First-principles data

When Li3PS2Se2 in Fmm2, No. 42 is calculated with DFT-PBE, the mean electron effective mass is 0.65 m_e.
When AlGa4In2ScSe12 in P1, No. 1 (+1.5% biaxial strain parallel to (010)) is calculated with DFT-PBEsol, the mean electron effective mass is 0.18 m_e.
We ran DFT-PBE on ordered Mg0.25Cd0.5Hg0.25S in P3m1, No. 156 and found that its mean electron effective mass is 0.11 m_e.
When Ba2O9SrTi3 in Cm, No. 8 (+0.5% biaxial strain parallel to (001)) is calculated with DFT-r2SCAN, the mean electron effective mass is 0.95 m_e.
We ran DFT-PBEsol on HgMg5S3Te3 in P3m1, No. 156 (remark: doubtful: the gap is so narrow that the bands may be inverted) and found that its mean electron effective mass is 0.16 m_e.
When Al4PSb2As in Pm is calculated with PBEsol+D3(BJ) (remark: doubtful), the mean electron effective mass is 0.34 m_e.
When NaAg2NbS4 in I-42m is calculated with DFT (LDA), the mean electron effective mass is 0.45 m_e.
When Li3O12TaTe4 in P1, No. 1 (-2.25% biaxial strain parallel to (001)) is calculated with GLLB-SC, the mean electron effective mass is 1.18 m_e.
When ordered GaP0.125As0.75Sb0.125 in Pmm2, No. 25 (-2% biaxial strain parallel to (001)) is calculated with PBEsol+D3(BJ), the mean electron effective mass is 0.04 m_e.
When GeSi2O6 in C2 (+0.5% biaxial strain in the (100) plane) is calculated with AM05, the mean electron effective mass is 0.56 m_e.
We ran DFT-PBE on PbB2SnO6 in R-3 and found that its mean electron effective mass is 0.52 m_e.
We ran DFT-PBE on GaAlSb2 in P-4m2 and found that its mean electron effective mass is 0.12 m_e.
When Li2O6SbTa in R3, No. 146 is calculated with vdW-DF, the mean electron effective mass is 0.69 m_e.
We ran vdW-DF on N2PbTi in P4/nmm, No. 129 (remark: doubtful: the gap is so narrow that the bands may be inverted) and found that its mean electron effective mass is 0.33 m_e.
When O4TeZr in Cmmm, No. 65 is calculated with DFT-PBE, the mean electron effective mass is 0.43 m_e.
When La2O6SrZr in P21/c, No. 14 is calculated with DFT-PBE, the mean electron effective mass is 1.04 m_e.
We ran DFT-PBE on BaPI in Cc (remark: doubtful: the gap is so narrow that the bands may be inverted) and found that its mean electron effective mass is 0.18 m_e.
We ran GLLB-SC on Th3P4-type hafnium(IV) nitride and found that its mean electron effective mass is 0.41 m_e.
We ran DFT (LDA) on a two-dimensional crystal of BiBr4Li (+0.5% in-plane biaxial strain) and found that its mean electron effective mass is 0.39 m_e.
When Ge2H2O3 in R-3, No. 148 is calculated with rev-vdW-DF2, the mean electron effective mass is 1.06 m_e.
When ordered Ga0.625Al0.375N in Cm, No. 8 (uniaxially strained by +1.5% along [001], zero transverse strain) is calculated with GLLB-SC, the mean electron effective mass is 0.24 m_e.
We ran TASK on ordered MgSn0.5Si0.5N2 in I-4, No. 82 and found that its mean electron effective mass is 0.32 m_e.
We ran DFT-PBEsol on ordered Mg0.2Zn0.8S in I-4m2, No. 119 and found that its mean electron effective mass is 0.17 m_e.
We ran DFT-PBE on a two-dimensional crystal of ordered MoS1.5Te0.5 (+1.5% in-plane biaxial strain) and found that its mean electron effective mass is 0.44 m_e.
We ran DFT-PBEsol on Suzuki phase Cl8MnNa6 ([110] axis strained uniaxially by -3%) (remark: doubtful) and found that its mean electron effective mass is 7.04 m_e.
We ran TPSS on ordered Hf0.5Ti0.5O2 in P-4m2, No. 115 (at p = 3 GPa) (remark: doubtful) and found that its mean electron effective mass is 1.10 m_e.
When Ge3N4 in P31c is calculated with DFT (LDA), the mean electron effective mass is 0.27 m_e.
When a two-dimensional crystal of SSc2SeTe is calculated with DFT-PBE, the mean electron effective mass is 0.86 m_e.
We ran DFT (LDA) on AgNaTe in P4/nmm, No. 129 and found that its mean electron effective mass is 0.06 m_e.
When NbS2Cl2 in C2/m (-0.8% uniaxial strain along [100]) is calculated with PBE+D3(BJ) (remark: doubtful), the mean electron effective mass is 1.60 m_e.
We ran RPBE on Ag5F13Ti2 in C2/m, No. 12 (remark: doubtful) and found that its mean electron effective mass is 3.01 m_e.
When SiO2 in Ima2 (+0.8% biaxial strain in the (001) plane) is calculated with DFT-PBEsol, the mean electron effective mass is 0.61 m_e. Measurements on SiO2 (amorphous) find an electron mass of 0.5 m_e (film, tunnelling effective mass, thermally grown thin oxide, Fowler-Nordheim tunnelling).